Formula & Space group & observed & Method & Computed E$_{gap}$ [eV] \\
\hline
V$_2$O$_5$ (divanadium pentoxide) & #12 & V2O5 (Pmmn): band gap 2.17 eV & hybrid DFT (HSE06) & 3.14 \\
AlF$_2$ (aluminium difluoride) & #74 & - & hybrid DFT (HSE06) & 1.77 \\
LuAlTeS2 & R-3m & - & HSE06+D3 & 2.41 \\
Be$_7$HgTe$_8$ & #160 & - & G0W0 with spin-orbit coupling & 1.35 \\
AcClS & #62 & - & hybrid DFT (HSE06) & 4.10 \\
Y2GeTe4 & R-3m & - & hybrid DFT (HSE06) & 1.60 \\
Ba$_4$Cs$_3$K$_3$O$_{12}$Ta$_2$ & #22 & - & hybrid DFT (HSE06) & 3.58 \\
SnS$_2$ (stannic sulfide) & #227 & SnS2 (2H, P-3m1): band gap 2.2 eV (indirect) & hybrid DFT (HSE06) & 2.02 \\
InO$_6$PaRa$_2$ & #164 & - & DFT (r2SCAN) & 3.68 \\
Cs$_2$HgS$_4$Sn & #12 & - & hybrid DFT (HSE06) & 2.74 \\
CaCdIn(OH)S3 & P3m1 & - & HSE06+D3 & 1.52 \\
Sb2O3 & P-3m1 & Sb2O3 (phase not stated): band gap 4.2 eV & hybrid DFT (HSE06) & 3.67 \\